First-principles data

Within PBEsol, Pd₂Al₅(1 0 7) surface in I4/mmm is found to have a surface energy γ of 1.12 J/m². Within r²SCAN, Mg₂CuZn₃(2 2 1) surface in P4₃32 is found to have a surface energy γ of 1.27 J/m². Within r²SCAN+rVV10, MgBeI₄(2 1 0) surface in I222 is found to have a surface energy γ of 0.10 J/m². ordered In₀.₅Ga₀.₅As(1 1 0) surface in Pca2₁ was studied in r²SCAN+rVV10, where its surface energy γ equals 0.75 J/m². Ti₂Cu₂O(01-12) surface in P-3m1 was studied in r²SCAN, where its surface energy γ equals 1.19 J/m². LiC₃₂O₄N₂H₃₃(0 1 1) surface in P1 was studied in r²SCAN+D4 (remark: may be polar), where its surface energy γ equals 0.25 J/m². Within r²SCAN, Cu₂SiO₃(10-10) surface in P6/mmm is found to have a surface energy γ of 0.39 J/m². NiAl₃(1 0 0) surface in C2/m (no spin) was studied in r²SCAN, where its surface energy γ equals 1.19 J/m². olivine-type CaYGaO₄(0 1 0) surface was studied in r²SCAN, where its surface energy γ equals 1.34 J/m². Within r²SCAN, AuIn₇Ga₈Al₁₆O₄₈(1 0 0) surface in P2 is found to have a surface energy γ of 0.59 J/m². Within r²SCAN+rVV10, the (-212) surface of Cs7Zn12InSe16 in P1 is found to have a surface energy γ of 0.39 J/m². MgHf₂N₃(10-13) surface in P-3m1 was studied in r²SCAN, where its surface energy γ equals 1.64 J/m². ordered W₀.₅Mo₀.₅SeS(0001) surface in P-6m2 was studied in r²SCAN+rVV10, where its surface energy γ equals 0.19 J/m². VTcSi₄(1 3 1) surface in Cmmm was studied in r²SCAN, where its surface energy γ equals 2.23 J/m². Lu₅Si₃C(21-31) surface in P6₃/mcm was studied in r²SCAN (remark: perhaps lowered by a distortion), where its surface energy γ equals 1.39 J/m². CuCrO₄(1 1 -2) surface in C2/c was studied in r²SCAN+U+rVV10, where its surface energy γ equals 0.55 J/m².